We ran r2SCAN+D3(BJ) on a neutral boron antisite on the arsenic site in Nb5B2As (#69) (supercell size: 32 atoms) and found that its density of states within about 0.4 eV of the Fermi level is 0.306 states/eV per atom.
When a neutral zinc vacancy in Zn2AuTi (#225) (supercell size: 32 atoms) is calculated with BLYP, the density of states within about 0.4 eV of the Fermi level is 0.752 states/eV per atom.
We ran r2SCAN on a germanium-for-tin substitution (site 3 of 3) in Sn6Mn6Sc (#191) (1 out of 18) and found that its density of states within about 0.4 eV of the Fermi level is 0.681 states/eV per atom, its spin polarisation near the Fermi level is -43.40 %, its net spin moment of the cell is 60.03 μB and its largest spin moment on one atom is 3.713 μB.
We ran PBEsol on a tin-for-zirconium substitution in TaTi2ZrN4 (#10) (1 out of 4) and found that its density of states within about 0.4 eV of the Fermi level is 0.411 states/eV per atom.
We ran WC on a neutral Sn vacancy (11-fold site) in Ca2Au3Sn2 (C2/m) (42-atom cell) and found that its density of states within about 0.4 eV of the Fermi level is 0.359 states/eV per atom.
When a neutral Rh-on-Zn antisite in RhZn2Ga (P4/mmm) (32-atom cell) is calculated with PBEsol, the density of states within about 0.4 eV of the Fermi level is 0.374 states/eV per atom.
We ran HSEsol on CoPtO2 delafossite and found that its density of states within about 0.4 eV of the Fermi level is 0.090 states/eV per atom.
We ran LDA on Sn4Ge3Si3 (Imm2) and found that its density of states within about 0.4 eV of the Fermi level is 0.073 states/eV per atom, its shear modulus (Hill average) is 40.87 GPa, its Young's modulus (Hill average) is 101.2 GPa, its Poisson's ratio (Hill average) is 0.237 and its Vickers hardness (empirical estimate) is 6.172 GPa.
We ran r2SCAN+rVV10 on a neutral gold vacancy in InAuNiPd (#47) (supercell size: 32 atoms) and found that its density of states within about 0.4 eV of the Fermi level is 0.483 states/eV per atom.
We ran BEEF-vdW on a phosphorus-for-carbon substitution (next to 6 Ta) in MoTa2Zr2C5 (#12) (1 out of 15) and found that its density of states within about 0.4 eV of the Fermi level is 0.279 states/eV per atom.
We ran r2SCAN on a vanadium-for-titanium substitution (site 1 of 3) in Ti5ZrC6 (#164) (doped with 5% vanadium) and found that its density of states within about 0.4 eV of the Fermi level is 0.162 states/eV per atom.
We ran SG4 on neutral oxygen at an interstitial site in AlTa3B8 (#191) (supercell size: 48 atoms) and found that its density of states within about 0.4 eV of the Fermi level is 0.231 states/eV per atom.
We ran AM05 on WV (#221) and found that its density of states within about 0.4 eV of the Fermi level is 0.906 states/eV per atom.
We ran r2SCAN on a cadmium-for-silver substitution in ZnCuAgGeTe4 (#82) (doped with 12.5% cadmium) and found that its density of states within about 0.4 eV of the Fermi level is 0.175 states/eV per atom.
We ran r2SCAN on Pd substituting for Pt (site 2 of 2) in NbPt3 (Pmmn) (1 in 24) and found that its density of states within about 0.4 eV of the Fermi level is 0.554 states/eV per atom.
We ran r2SCAN on a zinc-for-palladium substitution (site 2 of 2) in D022 Pd3Nb (#139) (1 out of 27) and found that its density of states within about 0.4 eV of the Fermi level is 0.499 states/eV per atom.